Calculated properties

With r2SCAN, we obtain for a Zn atom (bonded to 4 O; to 5 O without the defect; 3.03 Å from the defect) at interstitial H (charge +1; as a hydroxyl; nearest metals Zn at 2.2 Å, Zn at 2.4 Å, Zn at 2.5 Å, Zn at 2.6 Å and Zn at 3.0 Å) in amorphous In-Zn oxide (In:Zn = 1:5) (remark: not checked against measurements; a learned potential made the glass; includes a lasting rearrangement of the glass; without the cell's charged background, about 0.2 eV higher per unit of positive charge; with the core hole its sign may differ) a Zn 1s XPS binding energy shift (initial-state approximation) referenced to the mean of all Zn sites in the defect-free film of -0.17 eV and an initial-state Zn 1s core-level shift (CLS) from the same atom's binding energy in the pristine structure of -0.08 eV.